{"compound": "N-for-O substitution in the amorphous HfO2 layer of an Pt(111)-electrode stack", "system": "8.9 angstrom from the electrode's outer atomic plane at interface no. 1, inside non-crystalline HfO2, bonding partners 4 Hf, 9.9×10¹³ per square centimetre", "method": "LAK", "remark": "one site in one model; includes a false magnetism of the electrode", "charge state q(E_F = E_F,electrode) [e]": -1, "Bader electron transfer from the defect to the electrode": -0.43, "Bader effective charge of the N atom (negative = electrons gained) [e]": -1.80}
{"compound": "monoclinic ZrO2(010) between TiN(001) electrodes with 5.5 more O per nm²", "system": "Ti atom (bonded to 2 O at 1.92 to 2.06 Å, 4 N at 2.01 to 2.64 Å and 1 C at 2.08 Å; bonded to the added C; 0.4 Å outside the electrode's outer plane) at C on N's site (in the electrode's outer plane) in a stack", "method": "r2SCAN", "remark": "one small model of the interface", "titanium net charge from Bader partitioning of the ground-state density [e]": 2.04}
{"compound": "pristine Mo(110)", "system": "surface Mo atom (bonded to 10 Mo, and to O and Ti of the adsorbate; 0.1 Å above the adsorbate-free surface's top heavy atom; one of 2 alike) beside intact adsorbed Ti(OMe)4, coverage 0.89 × 10¹⁴ cm⁻²", "method": "PBEsol ΔSCF on r²SCAN+rVV10 geometries", "remark": "its lab check passed, but had no case like this", "Mo 3d5/2 BE (vs. E_F, one-point calibration to experiment) [eV]": 227.80, "XPS chemical shift of Mo 3d5/2 from the substrate component [eV]": -0.10}
{"compound": "iridium monosilicide", "space_group": "Pnma, No. 62", "system": "Co in solid solution, Δμ_i ≤ 0 and vacancy E_f ≥ 0 as the only bounds on the rich limits, no limits from other compounds", "method": "r2SCAN", "remark": "this method missed its lab check; this route is in doubt", "Q (V_Si mechanism, equilibrium, Ir-rich, from the most stable site) [eV]": 3.30, "activation energy for Si-vacancy-mediated diffusion at equilibrium under Si-rich conditions, referenced to the most stable site [eV]": 7.69}
{"compound": "c-boron nitride", "system": "C-on-N substitution next to a Mg-on-B substitution, charge -1, spin 1/2, about C3v symmetry, nucleus: N with 3 B at 1.50 Å and 1 Mg at 1.83 Å, 3.04 Å from the atom with the most spin, mean of 3 alike", "method": "PBEsol on HSE06 geometries", "isotropic hyperfine parameter A_iso of ¹⁴N [MHz]": 1.79, "¹⁴N anisotropic hyperfine constant b (A∥ = a + 2b) [MHz]": 1.10, "¹⁴N nuclear quadrupole coupling constant [MHz]": -3.19, "net spin within the atom's Voronoi cell [electrons]": 0.016}
{"compound": "gas-phase ligand exchange Zr(N(CH3)2)4 + Zn(C2H5)2 → Zr(N(CH3)2)3(C2H5) + Zn(N(CH3)2)(C2H5)", "method": "collision-limit rate theory on ωB97M-V//ωB97X-D3(BJ)", "remark": "not checked against measurements; no saddle was found, and the real rate may be far lower", "log10 of an upper limit on the reaction probability per collision at 100 °C in the high-pressure limit": -9.2, "log10 of an upper limit on the reaction probability per collision at 200 °C in the high-pressure limit": -7.1, "log10 of an upper limit on the reaction probability per collision at 300 °C in the high-pressure limit": -5.7, "log10 of an upper limit on the reaction probability per collision at 400 °C in the high-pressure limit": -4.7}
{"compound": "Ti_Si at the coincidence-site-lattice interface between Si-terminated NiSi2(111) and O-terminated α-quartz SiO2(0001)", "system": "energetically preferred site, 0.88 nm² of interface per solute atom, 7:4 surface cells matched at 19.1°, mismatch strain of 2.4% and 2.4% taken up by SiO2", "method": "r2SCAN", "remark": "an idealized interface, with no sites tried inside the SiO2; the partner has distorted", "nearest O neighbour distance from the Ti solute [Å]": 1.80, "net Bader charge of the Ti solute [e]": 1.86, "magnetic moment of the Ti solute (Hirshfeld) [Bohr magnetons]": 0.00, "Voronoi polyhedral volume of the Ti solute atom [Å³]": 14.6}
{"compound": "In-Ga-Zn oxide (amorphous, 2:1:2 metal atomic ratio)", "system": "Zn atom (bonded to 5 O; 3.73 Å from the defect) at interstitial H (charge -1; as H on metal; nearest metals Zn at 1.6 Å, In at 1.9 Å, Ga at 3.4 Å, Zn at 3.5 Å and Zn at 3.5 Å)", "method": "LAK on r²SCAN geometries", "remark": "such values missed their lab check; a learned potential made the glass; usually not the lowest form at this charge", "zinc-67 quadrupolar coupling C_Q [MHz]": 13.9}
{"compound": "RhCl2 adsorbed on Al/Rh-terminated RhAl(110) precovered with 4.9 I per nm²", "system": "1.01 nm² cell", "method": "r²SCAN+rVV10//rev-vdW-DF2", "remark": "the same calculation in rev-vdW-DF2 missed its lab check on clean surfaces", "reaction energy of formation from solid rhodium, gaseous HCl and gaseous H2 [eV]": -0.74, "coverage-induced change in adsorption energy from the clean surface (positive if weaker) [eV]": 1.11}
{"compound": "silicon", "space_group": "Fd-3m, No. 227", "system": "Ar_i at the 90° Shockley partial, Burgers vector 1/6⟨112⟩, line along ⟨110⟩, glide plane (111), core structure: glide set, with the double-period reconstruction, one defect per 15.4 Å of line", "method": "r2SCAN", "remark": "this method missed its lab check", "segregation energy to the dislocation for charge state 0, sign chosen so that positive means attraction [eV]": 3.09}
{"compound": "rutile titanium dioxide", "system": "Re-on-Ti substitution, M_tot = 2 μ_B at q = +1, M_tot = 3 μ_B at q = 0, metastable state at q = +1", "method": "DD-r²SCAN", "remark": "the carrier changes its orbital on the way; depends on the cell's size; the host also self-traps holes; such barriers missed their lab check, and real ones can be far lower", "Marcus hole-capture barrier, q = 0 [eV]": 0.72}
{"compound": "ordered In0.25Al0.75P", "space_group": "P-43m, No. 215", "system": "Ni in an interstitial position, alloy with ordered site occupancies", "method": "r2SCAN", "net atomic charge of Ni from Bader analysis, defect charge state +2 [e]": 0.39, "net atomic charge of Ni from Bader analysis, defect charge state +1 [e]": 0.12, "net atomic charge of Ni from Bader analysis, defect charge state 0 [e]": -0.14}
{"compound": "aminated monoclinic HfO2(001) with surface densities of 3.8 bridging NH2/nm² and 3.8 bridging OH/nm²", "system": "band of the O-H stretch of hydrogen-bonded OH bonded to two Hf (the lower in wavenumber of 2 such; one mode per cell) at the reacting site after the step N-H* + MoO2Cl2 → N-MoO2Cl* + HCl, 1.1 nm² per periodic cell", "method": "PBEsol", "remark": "the product may have lower forms", "bond length averaged over the stretching bonds [Å]": 1.038}
{"compound": "Hf at the Ir Σ11 (113) symmetric tilt GB with [1-10] tilt axis (fcc)", "system": "replacing the least crowded iridium atom, one solute atom for every 0.86 nm²", "method": "r2SCAN", "remark": "this method missed its lab check", "segregation energy relative to a substitutional site in bulk Ir (negative = favorable segregation) [eV]": -0.31}
{"compound": "O vacancy plus added NH near the interface between amorphous SiO2 and the amorphous InGaZnO4 beneath it", "system": "in the amorphous InGaZnO4, 6.4 Å away from interface 1", "method": "r2SCAN", "remark": "one site in one model; a metastable level in HSE06; the glass itself may hold the carrier; the passivant doesn't stay bonded at the defect; includes a wider rearrangement of the stack; an unsure charge correction; the same calculation in HSE06 missed its lab check", "+5/+4 CTL referenced to the VBM of amorphous InGaZnO4 [eV]": 0.58, "+4/+3 CTL referenced to the VBM of amorphous InGaZnO4 [eV]": 0.13}
{"compound": "fluorine-doped P6₃mc GaN with 1.39% substitution on the nitrogen sublattice (6.1×10²⁰ dopant atoms/cm³)", "system": "neutral-dopant supercell, cell held at the pristine r2SCAN lattice, mirror-only site symmetry, spin-orbit coupling omitted", "method": "r2SCAN", "remark": "not checked against measurements; another form is close in energy, and other methods may prefer it", "VBM energy of the doped crystal relative to the pristine VBM, after alignment at the host cores [eV]": -0.041, "valence-band-edge spectral weight after doping [%]": 95, "percentage contribution of fluorine to the valence band maximum (VBM) [%]": 0.1}